low-cristobalite SiO2(101) (single-silanol coverage: 4.9 nm⁻²), band of the antisymmetric Ti-O stretch of O bonded to C and Ti (mixed with the O-C stretch of CH3 bonded to O; one mode per cell) at the reacting site after the step Hf-O-H* + Ti(OMe)4 → Hf-O-Ti(OMe)3* + MeOH (earlier: HfCl4 binds at O-H and loses Cl as HCl, then H2O replaces the grafted group's Cl with OH, releasing HCl (three times)), supercell cross-section 1.6 nm²; GGA-PBEsol (remark: not checked against measurements; the product may have lower forms; rough, from few k-points); infrared intensity (per cell, summed over both in-plane directions): 53 km/mol
amorphous InGaZnO4 with 6.9 OH/nm², band of the O-H stretch of weakly hydrogen-bonded OH bonded to two Zn (one mode per cell) at the reacting site before the step O-H* + O-MoO2Cl* → (O)2MoO2* + HCl (earlier: MoO2Cl2 binds at O-H and loses Cl as HCl), supercell cross-section 1.2 nm²; r2SCAN+rVV10 (remark: not checked against measurements; one small patch, and a learned potential made the glass); infrared intensity (per cell, field normal to the surface): 39 km/mol
Ge(111), with one H on each top Ge atom, band of the Ge-H stretch of GeH bonded to three Ge (4 modes per cell) at the reacting site after the step Ge-H* + Hf(NMe2)4 → Ge-Hf(NMe2)3* + HNMe2, 1.2 nm² cell; r2SCAN+rVV10 (remark: not checked against measurements; the product may have lower forms); infrared intensity (per cell, field normal to the surface): 92 km/mol
(0001) surface of β-Si3N4 bearing 6.0 NH2 and 6.0 NH per square nanometer, band of the symmetric N-C stretch of CH3 bonded to N (2 modes per cell) at the reacting site before the step N-Hf(NH2)(NMe2)2* + NH3 → N-Hf(NH2)2(NMe2)* + HNMe2 (earlier: Hf(NMe2)4 binds at N-H and loses NMe2 as HNMe2, then NH3 replaces the grafted group's NMe2 with NH2, releasing HNMe2), supercell cross-section 1.5 nm²; GGA-PBEsol (remark: not checked against measurements; rough, from few k-points); infrared intensity (per cell, summed over both in-plane directions): 510 km/mol
amorphous Al2O3 with 7.2 OH/nm², band of the bend of OH bonded to Al (mixed with the Al-O stretch of O bonded to two Al and Hf; one mode per cell) at the reacting site after the step O-H* + HfCl4 → O-HfCl3* + HCl, supercell cross-section 1.1 nm²; GGA-PBEsol (remark: not checked against measurements; one small patch, and a learned potential made the glass; other bonds also changed, which the equation doesn't show; the product may have lower forms); infrared intensity (per cell, field normal to the surface): 98 km/mol
Si(110) surface with all other sites capped by H, band of the antisymmetric Si-H stretch of SiH3 bonded to Ge (one mode per cell) at the reacting site after the step Si2H6(g) → SiH3* + SiH3* (at two bonded surface atoms (bare Si and bare Ge)), supercell cross-section 1.3 nm²; GGA-PBEsol (remark: not checked against measurements; the product may have lower forms); infrared intensity (per cell, field normal to the surface): 1.8 km/mol
clean Ru(0001), band of the rock of CH3 bonded to two Ru (the higher in wavenumber of 2 such; one mode per cell) at the reacting site after the step AlMe3 → AlMe2* + Me*, supercell cross-section 1.0 nm²; r2SCAN+rVV10 (remark: not checked against measurements; the product may have lower forms); infrared intensity (per cell, field normal to the surface): 0.2 km/mol
GaAs(110), with one OH on each top Ga and one H on each top As, band of the O-H stretch of OH bonded to Ga (6 modes per cell), 1.4 nm² cell; GGA-PBEsol (remark: not checked against measurements); infrared intensity (per cell, field normal to the surface): 57 km/mol
hydroxylated monoclinic HfO2(-111), with 2.3 terminal OH and 2.3 bridging OH per nm², band of the antisymmetric In-C stretch of CH3 bonded to In (one mode per cell) at the reacting site after the step O-H* + InMe3 → O-InMe2* + CH4, 1.3 nm² cell; r2SCAN+rVV10 (remark: not checked against measurements; noisy force constants; the product may have lower forms); infrared intensity (per cell, field normal to the surface): 0.3 km/mol
clean Mo(110), band of the antisymmetric C-H stretch of CH3 bonded to C (6 modes per cell) at the reacting site after the step SiH3(NiPr2) → SiH3* + NiPr2*, supercell cross-section 1.1 nm²; rev-vdW-DF2 (remark: not checked against measurements; the product may have lower forms); infrared intensity (per cell, field normal to the surface): 15 km/mol
hydroxylated MgO(111) at a bridging-OH coverage of 13.1 per nm², band of the Mo-O stretch of O bonded to three Mg and Mo (mixed with the symmetric Mg-O stretch of O bonded to three Mg and Mo; skeletal bend at Mg bonded to six O; one mode per cell) at the reacting site after the step O-H* + MoO2Cl2 → O-MoO2Cl* + HCl, supercell cross-section 0.9 nm²; r2SCAN+rVV10 (remark: not checked against measurements; the product may have lower forms); infrared intensity (per cell, field normal to the surface): 110 km/mol
Ir(111), with a quarter layer of O in fcc hollows (2×2), band of the scissor of CH2 bonded to two C (the lower in wavenumber of 2 such; one mode per cell) at the reacting site after the step Ru(EtCp)2 → C14H17Ru* + H* (Ru(EtCp)2 dissociates at a C-H bond of an ethyl's CH3), 1.0 nm² cell; r2SCAN+rVV10 (remark: not checked against measurements; the product may have lower forms); infrared intensity (per cell, field normal to the surface): 0.0 km/mol